First-principles data

formula  case  method  remark  quadrupole coupling constant C_Q of ¹¹⁵In [MHz]
glassy InGaZnO4  In atom (bonded to 5 O; to 6 O without the defect; 2.33 Å from the defect) at an O vacancy (charge +2; the missing O was bonded to 1 In, 2 Ga and 1 Zn; nearest metals In at 2.3 Å, Zn at 2.3 Å, Ga at 2.4 Å, Ga at 2.7 Å and Ga at 2.9 Å)  HSE06 on r2SCAN geometries  such values missed their lab check, which had only other elements; a learned potential made the glass; includes a lasting rearrangement of the glass  249